Calculated properties

When a neutral F interstitial in Zr3N4 (I41/amd) (28-atom cell) is calculated with mBJ, the computed largest spacing between adjacent energy levels near the Fermi level is 1.386 eV and the computed highest occupied to lowest unoccupied eigenvalue gap is 0.000 eV. In the lab, undoped Zr3N4 (cubic (c-Zr3N4), I-43d) shows a band gap of 1.6 eV.

We ran PET-MAD-S 1.6 (machine-learned potential) on Ga substituting for Ge (next to 5 Ge and 5 W) in WGeSi (Amm2) (1 in 8) and found that its substitution energy is -0.35 eV.

We ran GGA-PBE on a freestanding sheet of NbSe₂ (P6₃/mmc, #194) (4 ML) and found that its near-Fermi-level density of states (DOS, window half-width ≈ 0.2 eV) is 0.857 states/eV per atom.

When Ge-site As (As_Ge) (site 5 of 5) in ordered Sn₀.₂Ge₀.₈ (Imm2, #44) (doped with 6.25% arsenic) is calculated with r²SCAN, the near-Fermi-level density of states (DOS, window half-width ≈ 0.4 eV) is 0.139 states/eV per atom.

We ran GGA-PBEsol on Te-site Nb (Nb_Te) in ZrLi₂TeO₆ (R3, #146) (1 out of 4) and found that its net spin magnetisation per cell is 0.999 μB and its largest atomic spin magnetic moment is 0.133 μB.

When a sheet of Ga2TeSe (R3m) (3 layers) is calculated with SevenNet-0+D3(BJ) (machine-learned potential), the cleavage energy is 0.33 J/m².

We ran GGA-PBEsol on MnP-type PdGe (Pnma) and found that its near-Fermi-level density of states (DOS, window half-width ≈ 0.2 eV) is 0.289 states/eV per atom.

We ran GGA-PBEsol on Cd-site Ag (Ag_Cd) in ordered Cd₀.₂₅Mg₀.₇₅O (Amm2, #38) (1 out of 4) and found that its net spin magnetisation per cell is 1 μB and its largest atomic spin magnetic moment is 0.352 μB.